Simulation summary

GdCd2 [P6/mmm, hexagonal], (0001) surface, terminated by a half-occupied layer of Gd over 2 Cd | r2SCAN | surface energy: 0.98 J/m2
B6P [R-3m], (10-11) surface, ending in P over B | r2SCAN | surface energy: 2.66 J/m2
BaPr2ZnO5 [I4/mcm], (101) surface, ending in half a plane of O over Pr | r2SCAN | surface energy: 1.18 J/m2
Ba2Ga2SiO7 [P2_1, monoclinic], (100) surface, terminated by a half-occupied layer of Ba over O | r2SCAN | surface energy: 0.99 J/m2
ScRh2Ge [I4/mmm, tetragonal], (112) surface, terminated by ScRh2Ge over ScRh2Ge | r2SCAN | surface energy: 1.33 J/m2
Ba3GeO5 [P4/ncc], (100) surface, ending in Ba over O | r2SCAN | surface energy: 0.78 J/m2
Pd2Ag [I4/mmm], (103) surface, ending in Pd2Ag over Pd2Ag | r2SCAN | surface energy: 1.33 J/m2
Y4Hf3O12 [P-1, triclinic], (001) surface, terminated by 2 O over Hf | r2SCAN | surface energy: 1.40 J/m2
LiPdGaF6 [P-31c], (10-10) surface, ending in LiF2 (out of LiGaF4) over GaF2 (out of LiGaF4) and Pd2F4 | r2SCAN | surface energy: 0.63 J/m2
Ca3Pt4Si4 [Immm], (100) surface, ending in Ca3Pt4Si4 over Ca3Pt4Si4 | r2SCAN | surface energy: 1.18 J/m2
C18H6Ca3O12 [R-3, rhombohedral], (01-15) surface, terminated by O (out of CO3) over CO2 (out of CO3), H and HC3O | r2SCAN+rVV10 | surface energy: 0.44 J/m2
LaRh2P2 [P4/nmm], (101) surface, ending in half a plane of La over RhP | r2SCAN | surface energy: 1.18 J/m2
YCr2SiC [Cmcm, orthorhombic], (112) surface, terminated by Cr over Si | r2SCAN | surface energy: 1.66 J/m2
YGa6 [P4/nbm, tetragonal], (201) surface, terminated by a half-occupied layer of Ga over a half-occupied layer of Ga and Ga | r2SCAN | surface energy: 0.92 J/m2
Ba2AgAu3Zn4 [P-4m2, tetragonal], (112) surface, terminated by AuZn over Ba2AgAuZn2 | r2SCAN | surface energy: 0.66 J/m2
Ca3Ag4Ge4 [Immm, orthorhombic], (100) surface, terminated by Ca3Ag4Ge4 over Ca3Ag4Ge4 | r2SCAN | surface energy: 1.05 J/m2